Calculated properties

DFT-HSE06 gives Co at the In position in c-In2O3 (charge 0, spin 2, on the In site with 6 O at a mean 2.18 Å, about S6 symmetry, nucleus: In with 6 O at 2.17 to 2.19 Å, 5.07 Å from the atom with the most spin, mean of 6 alike) (remark: the isotropic part lacks core polarization) an A(¹¹⁵In) principal value (smallest in magnitude) of -0.67 MHz, an indium-115 hyperfine tensor eigenvalue with the second-largest absolute value of -0.97 MHz and a ¹¹⁵In HFC tensor principal value of greatest magnitude of -1.02 MHz.